First-principles data

HSE gives hexagonal LuKPo2 (space group P6_3/mmc, #194) a calculated band gap of 1.83 eV.